formula; symmetry; functional; E_mix (ref. LaFeSi and LaMnSi, both P4/nmm) [meV/atom]
La2MnFeSi2; P-4m2; PET-OMat-S (machine-learned potential); 17.61